First-principles data

With r2SCAN+rVV10, we obtain for (La, Cl)-codoped TiO<sub>2</sub> in the α-PbO<sub>2</sub> structure (1 La_Ti + 1 Cl_O in 16 f.u.) (most stable of the configurations tested, unstressed, P1 space group) (remark: not checked against measurements; the α-PbO2-type cell is partly reconstructed; the α-PbO2-type cell's phonons weren't tested) a lattice constant along the shortest axis of 4.688 Å, a length of the second-longest cell vector of 5.028 Å, a longest unit-cell edge of 5.521 Å, a V<sub>cell</sub>/Z of 32.49 Å³ and a maximum displacement from an ideal lattice site of 0.98 Å.